First-principles data

When monoclinic (P21/c) Hf0.5Zr0.5O2 with Si on 6.25% of the cation sites and uncompensated vacancies on 3.12% of the O sites (stress-free, one quasi-random Hf15Zr15Si2O62 cell) is calculated with r2SCAN+rVV10 (remark: not checked against measurements), the computed bandgap energy (counting any defect levels) is 1.5 eV.

When the reaction Ru(PhEt)(chd)(g) + 16 N2O(g) → Ru(s) + C6H6(g) + 8 CO2(g) + 6 H2(g) + 16 N2(g) (PhEt: ethylbenzene, chd: 1,3-cyclohexadiene) is calculated with optB88-vdW//rev-vdW-DF2 (remark: this method missed its lab check, putting depositions too far uphill), the electronic energy change of the reaction, ΔE is -37.51 eV, the reaction free energy at 200 °C with each gas at 1 bar is -48.71 eV, the reaction free energy at 300 °C with each gas at 1 bar is -50.66 eV and the reaction free energy at 400 °C with each gas at 1 bar is -52.66 eV.

When an H atom (neighbours Zn at 1.57 Å (which has 3 O), In at 2.14 Å (5 O); nearest O at 2.51 and 2.57 Å) at interstitial H (charge -1; as H on metal; nearest metals Zn at 1.6 Å, In at 2.1 Å, In at 2.9 Å, In at 3.0 Å and In at 3.1 Å) in amorphous indium gallium zinc oxide with an atomic ratio of In:Ga:Zn = 4:2:3 is calculated with r²SCAN (remark: such values missed their lab check, which had only other elements; a learned potential made the glass; usually not the lowest form at this charge), the C_Q(²H) is 0.068 MHz and the ηQ is 0.30.

When the reaction SiH3OC(CH3)(CHC(CH3)(O))* → SiH2OC(CH3)(CHC(CH3)(O))* + H* on Si-terminated CoSi2(111) is calculated with r2SCAN+rVV10//rev-vdW-DF2 (remark: the same calculation in rev-vdW-DF2 missed its lab check; a lower, chelated state may have been missed; the saddle is mainly another motion than the bond's breaking), the activation energy from the adsorbed reactant is 0.17 eV.

When the H + Sr system (two neutral atoms in free space) (lowest electronic state found, relative to the separate atoms) is calculated with scalar-relativistic r2SCAN (remark: not checked against measurements), the potential energy of interaction with the atoms 0.25 Å apart is 501.9 eV, the potential energy of interaction with the atoms 0.3 Å apart is 344.0 eV, the potential energy of interaction with the atoms 0.35 Å apart is 248.8 eV, the potential energy of interaction with the atoms 0.4 Å apart is 185.9 eV, the potential energy of interaction with the atoms 0.45 Å apart is 141.4 eV and the potential energy of interaction with the atoms 0.5 Å apart is 108.6 eV.

We ran RPBE on vacancy-assisted diffusion of substitutional tungsten on aluminum sites in Al (path: the lowest for long-range travel) and found that its migration energy barrier is 2.43 eV.

We ran DD-RSH-CAM on sulfur substituting for carbon in B₄C in Cm, #8 (on the 2a site with 6 B neighbours at a mean 1.74 Å) and found that its (0/2+) level relative to the valence band maximum is 1.89 eV and its (0/2+) level's depth below the conduction band minimum is 2.13 eV.

When an In atom (bonded to 6 O; 3.54 Å from the defect) at an O vacancy (charge 0; the missing O was bonded to 2 In, 1 Ga and 1 Zn; nearest metals In at 1.8 Å, Zn at 1.9 Å, Ga at 2.2 Å, In at 2.7 Å and Zn at 3.2 Å) in InGaZnO₄ in the amorphous phase is calculated with HSE06 on r2SCAN geometries (remark: such values missed their lab check, which had only other elements; a learned potential made the glass), the ¹¹⁵In quadrupolar coupling constant C_Q is -245 MHz.

When the aqueous cleavage of the Si-O bond of Si(OH)F2-OSi(OH)3 (a cluster model of SiO2) by OH⁻ (3 further explicit waters, etchant at 1 mol/L, associative path) is calculated with ωB97M-V/SMD//B3LYP-D4 (remark: this method missed its lab check; the change with temperature is unreliable), the ΔG‡ at 80 °C (maximum rise in G from the reactants or any prior minimum) is 59.3 kJ/mol and the log10 of the per-bond transition state theory rate in s⁻¹ at 80 °C in 1 M etchant is 4.1.

When TiO₂ in the rutile structure ((100) film at +0.5% biaxial strain, space group C2, the ideal rutile cell's axes) is calculated with GGA-PBEsol (remark: not checked against measurements; its symmetry isn't settled), the unit-cell edge length a is 4.566 Å, the lattice parameter b is 4.616 Å, the c is 2.954 Å and the cell volume divided by the number of formula units is 31.13 Å³.

When the gas-phase reaction Zr(NMe2)4(AsH3) → Zr(NMe2)4 + AsH3 is calculated with CCSD(T)//PBE0-D3(BJ) (remark: not checked against measurements; a ligand is only loosely held), the BDE_298 is 15.4 kJ/mol.

When a vacancy of As in zinc-blende GaAs in F-43m (charge 0, spin 1/2, about Cs symmetry, nucleus: As with 4 Ga at 2.44 to 2.48 Å, 2.48 Å from the atom with the most spin, mean of 2 alike) is calculated with DD-PBE0 on HSE06 geometries (remark: this charge is never the stable one; the sign means little, as η is near 1), the ⁷⁵As NQCC is 23.2 MHz.

We ran HSE on tetragonal (P42/nmc) ZrO₂:Sb with Sb at a cation-site fraction of 18.8% and compensating V_O at an O-site fraction of 4.69% (stress-free, one quasi-random Zr26Sb6O61 cell) (remark: not checked against measurements; the tetragonal cell is distorted, and is tetragonal only on average) and found that its orientationally averaged ε∞ is 4.89.

We ran transition-state theory with Eckart tunneling on ωB97M-V//ωB97X-D3(BJ) on the gas-phase oxidative addition MoCp2 + SiH2Cl2 → Mo(SiH2Cl)Cp2Cl (remark: this method missed its lab check on rates; needs a change of spin, so may be far slower; overstated, as the saddle lies below the reactants; may be far slower at low pressure) and found that its base-10 logarithm of the bimolecular rate constant in cm³ molecule⁻¹ s⁻¹ for the triplet path at 100 °C in the high-pressure limit is -15.7, its base-10 logarithm of the bimolecular rate constant in cm³ molecule⁻¹ s⁻¹ for the triplet path at 200 °C in the high-pressure limit is -15.6, its base-10 logarithm of the bimolecular rate constant in cm³ molecule⁻¹ s⁻¹ for the triplet path at 300 °C in the high-pressure limit is -15.4 and its base-10 logarithm of the bimolecular rate constant in cm³ molecule⁻¹ s⁻¹ for the triplet path at 400 °C in the high-pressure limit is -15.3.

When wurtzite-structure AlN with 41.7% of its cation sites occupied by Sc ((0001) film at +2% biaxial strain, one quasi-random Al28Sc20N48 cell) is calculated with r2SCAN+rVV10, the crystal density is 3.409 g/cm³, the effective polar phonon frequency perpendicular to c is 589 cm⁻¹ and the effective frequency of polar phonons polarized along c is 407 cm⁻¹.

When NaMo6Se8 in R-3 (r2SCAN structure) is calculated with r2SCAN + SOC + Boltzmann transport with a constant relaxation time (remark: the same calculation in r2SCAN missed its lab check on Hall coefficients for a constant mean free path), the low-field ordinary Hall constant at 295 K for a field applied along the a direction (positive if hole-like) is 16.6 ×10⁻¹⁰ m³/C, the low-field ordinary RH (295 K, H ∥ c) is 9.84 ×10⁻¹⁰ m³/C and the direction-averaged initial slope dρ_H/dB of the ordinary Hall resistivity at 295 K (negative if electron-like) is 14.3 ×10⁻¹⁰ m³/C.

When the gas-phase dissociation nPr → CH3CH2CH + H (parent molecule: propyl radical) is calculated with ωB97M-V//ωB97X-D3(BJ) (remark: not checked against measurements; a ground state's spin is unsure), the bond strength (BDE, 0 K) is 4.61 eV.

When the reaction Si-O + NH3 → Si-NH2 + H-O of one molecule with one Si-O bond in amorphous SiOCN containing 11 atomic percent hydrogen (modeled as Si₄₀O₄₀N₁₈C₁₀H₁₄) (at one 1.68 Å bond picked for a low transition state, with the attacked Si bonded to 2 O, 1 N and 1 C, and the leaving O to 2 Si at an angle of 153° to the bond, in the product) is calculated with r2SCAN+rVV10 (remark: the glass is a bond-switching model), the Bader charge on Si at the site of attack is 3.04 e, the AIM charge on the departing oxygen atom is -1.45 e, the Bader charge of the molecule-derived N is -1.66 e and the Bader charge on the transferred H atom is 0.64 e.

When an interstitial O₂ molecule in amorphous In-Ga-Zn oxide (In:Ga:Zn = 5:1:3) (at a site beside a void where it rests at charge 0 as a triplet O2 molecule, with O bonded to Zn at 2.47 Å, In at 2.64 Å, and O bonded to Zn at 2.40 Å) is calculated with HISS (remark: a learned potential made the glass; not checked against measurements, and a related check on crystals missed; one site in one model), the (2−/0) level's depth below the conduction band minimum is 1.17 eV.

When Si-substituted GaN (P63mc, N-site dopant fraction 2.78%, dopant concentration 1.2×10²¹ cm⁻³) (periodic array of neutral dopants, at the undoped r2SCAN lattice, no spin-orbit coupling) is calculated with HSE06 on r2SCAN geometries (remark: not checked against measurements; the valence band edge is ill-defined), the computed mean energy of the lowest majority-spin impurity band in the gap (above the valence band edge) is 0.36 eV, the computed bottom of the lowest majority-spin impurity band in the gap (above the valence band edge) is 0.27 eV, the computed top of the lowest majority-spin impurity band in the gap (above the valence band edge) is 0.71 eV, the occupation of the lowest in-gap majority-spin impurity band is 100 %, the share on Si of the lowest majority-spin impurity band in the gap is 24 % and the share on Si's neighbors of the lowest majority-spin impurity band in the gap is 30 %.

We ran PBEsol on r2SCAN+rVV10 geometries on a free-standing (0001) film of 6 cation layers cut from wurtzite (P63mc) AlN (2×2 cell, with 4 × (OH⁻ added on the positive face and H⁺ added on the negative face) per 33 Å² cell) (remark: not checked against measurements; unsure, as the film's gap is nearly or fully closed in r2SCAN+rVV10; sensitive to the arrangement of H) and found that its vacuum level offset ΔE_vac (positive polar face minus negative polar face) is 2.09 eV.

We ran PBE0-D3(BJ)//ωB97X-D3(BJ) on the electron-attachment-induced fragmentation of vapor-phase SiH₂(C₂H₄) into SiH(C₂H₄)⁻ and neutral H (remark: not checked against measurements) and found that its thermochemical onset at 0 K is 2.14 eV.

When the reaction CH3NC(CH3)NCH* → CH3NC(CH3)NC* + H* on Al/Rh-terminated RhAl(110) is calculated with r2SCAN+rVV10//rev-vdW-DF2 (remark: not checked against measurements), the ΔE of reaction with adsorbates at infinite separation is 0.00 eV.

We ran PBEsol ΔSCF on r2SCAN+rVV10 geometries on an F atom (in a molecule with no bond to the surface; bonded to C; one of 6 alike) of intact adsorbed hexafluoroacetylacetone (enol) on hydroxylated (0001) surface of α-Al₂O₃ with a bridging OH density of 15.3 nm⁻² (coverage 0.73 per nm²) (remark: not checked against measurements; at best metastable, as a reacted form is lower; less sure, as electrons probably drifted into a level that the hole pulls down) and found that its ΔBE(F 1s) relative to F in gas-phase hfacH with F–C bond length 1.34 Å is -1.21 eV.